Computed values

[r²SCAN on rescaled PBEsol geometries] Ni in Fm3̄m, no. 225, freestanding 0.56-nm-diameter nanowire oriented along the [111] direction, 14 atoms per repeat (remark: a lower magnetic state may have been missed): largest local magnetic moment on any atom = 0.90 Bohr magnetons, minimum local magnetic moment (negative if antiparallel to the largest) = 0.71 Bohr magnetons, sum of local magnetic moments per 14-atom cell = 11.72 Bohr magnetons